Formula & Space group & Case & Method & Remark & Result \\
\hline
monoclinic Na3Zn2SbO6 & C2/m & - & r2SCAN & - & formation energy from the elements -1.78 eV/atom \\
Si: silicon with 1 As added and 3 Si removed, in charge state −2, structure 96ac90 & - & - & our DFT code (PBEsol) & - & E − E_start -0.51 eV \\
MgSb2Se4 & Fd-3m & - & HSE06 & - & calculated band gap 1.31 eV \\
SrBeSi & P63/mmc & (0001) surface & RPBE & - & DFT-RPBE NH3 dissociation barrier starting from the gas-phase molecule 0.12 eV; dissociation barrier of adsorbed NH3 (RPBE) 0.68 eV; RPBE transition-state energy for NH3 dissociation 0.12 eV; ΔE_ads of undissociated NH3 at the RPBE level -0.56 eV; RPBE dissociative adsorption energy of NH3 (adjacent fragments) -1.23 eV \\
+0.5%-strained AlAs with one Cd atom knocked off its site & - & - & PBEsol Born-Oppenheimer dynamics with relativistic knock-on kinematics & - & threshold electron energy for displacement 244 keV \\
monoclinic LaCuSe2 & P21/c & - & HSE06 & - & calculated smallest direct band-gap energy E_g,dir 1.73 eV \\
hexagonal Na6CdS4 & P63mc & - & PBEsol & - & magnetization M 0.00 μB per atom \\
orthorhombic HfCu2Si2 & Cmcm & - & r2SCAN & - & volume 14.3 Å³/atom \\
Na-doped SnS (10^18.85 cm⁻³) grown at 300 °C with an anion share of 1 & - & - & our DFT code (r2SCAN) & an upper limit & log₁₀ of the charge carried by compensating defects in e per cm³ 12 \\
monoclinic ScRhV2O8 & C2/m & substitutional N on the O site & the study of a defect (r2SCAN, against HSE06's band edges) & - & defect formation enthalpy at mid-gap E_F under the growth conditions most favourable to the defect 3.38 eV; acceptor PL peak energy 1.36 eV; classical energy barrier to non-radiative capture at the defect 1.05 eV \\
Mo & - & - & PBE & - & magnetization M 0.00 μB per atom \\
cubic LiPt2Al & Fm-3m & - & r2SCAN+rVV10 & - & theoretical density 13.40 g cm⁻³; formation energy ΔE_cp relative to the most competing phases 18 meV per atom; E_coh 5.37 eV/atom; density of states at the Fermi energy 0.48 per eV per atom \\
tetragonal BeAu2I4 & I41/a & - & HSE06 & - & calculated band gap 2.78 eV \\
Zr solute in Cu under +0.2 GPa at T = 380 °C & - & - & our DFT code (LDA) & positive pressure is hydrostatic tension & solute–vacancy binding energy 0.447 eV; attempt rate 4.95 THz; solute diffusion activation energy 1.67 eV; log10 impurity diffusivity [cm^2/s] -14.90 \\
tetragonal TiGeSe & P4/nmm & - & r2SCAN & - & theoretical density 6.46 g cm⁻³; formation energy ΔE_cp relative to the most competing phases 51 meV per atom; E_coh 4.55 eV/atom; density of states at the Fermi energy 0.24 per eV per atom \\
TlSbO3 & P-31m & - & HSE06 & - & calculated band gap 3.45 eV \\
cubic AcAuPb & F-43m & (111) face & r2SCAN & - & surface energy per unit area 1.00 J m⁻² \\
BiBr3 & C2/m & (11-2) surface & r2SCAN+D4 & - & surface energy per unit area 0.17 J m⁻² \\
hexagonal ThAg2 & P6/mmm & (10-10) face & PBE & - & work function Φ 4.23 eV \\
Mg-doped GaSe (10^16.5 cm⁻³) grown at 900 °C with an anion share of 1 & - & - & VASP (PBEsol with hybrid band edges) & in holes, at the solubility limit & log₁₀ of the upper limit on doping in cm⁻³ 15.48 \\
InP/Ge with a cation-terminated interface and Sn–Al pairs at +1.8% strain & - & - & PBEsol & - & magnitude of the barrier-layer strain ε_b 1.72 % \\
solid solution of 50 mol% GaP in GaAs, Be-doped at a level of 10^18.3 cm⁻³, grown under hydrogen (10^−1 bar, 1000 °C, anion share 0.6) and thermally annealed at 550 °C & - & - & VASP (PBEsol) & - & log₁₀ of the free-hole density n_h in cm⁻³ 18.23; log₁₀ of the charge carried by compensating defects in e per cm³ 15.13; chemical-potential supersaturation -1.01 eV \\
trirutile Li2TiF6 & - & - & r2SCAN & - & calculated band gap 5.11 eV \\
3C-SiC voltage-blocking layer 20 µm thick with a dopant concentration of 2·10¹⁵ cm⁻³ & - & - & VASP (PBE) & - & reverse breakdown voltage V_BR 1160 V; E_max at breakdown 0.928 MV/cm; field at which the electron impact ionization coefficient reaches 10⁴ cm⁻¹ 1.08 MV/cm; electron drift velocity v_d at breakdown 1.59 10⁷ cm/s \\
K2Na2Mg3H10 & I4/mmm & - & r2SCAN & - & magnetization M 0.00 μB per atom \\
monoclinic Na2ThTe3 & C2/m & - & r2SCAN+rVV10 & - & calculated band gap 2.02 eV \\
orthorhombic Fe3GaAlB3 & Pmma & - & r2SCAN & - & magnetization M 0.00 μB per atom \\
brucite-type Zn(OH)2 & - & - & r2SCAN+rVV10 & - & magnetization M 0.00 μB per atom \\
orthorhombic SmPd2Au3 & C2221 & - & r2SCAN & - & volume 18.7 Å³/atom \\
9R perovskite BaSiO3 & - & - & r2SCAN & - & r2SCAN high-frequency relative permittivity 3.66 \\
tetragonal LaMo2Si2C & P4/mmm & - & r2SCAN & - & theoretical density 6.74 g cm⁻³; formation energy ΔE_cp relative to the most competing phases -41 meV per atom; E_coh 5.87 eV/atom; density of states at the Fermi energy 0.46 per eV per atom \\
rhombohedral Ta2Sn2C & R-3m & - & PBE & - & magnetization M 0.00 μB per atom \\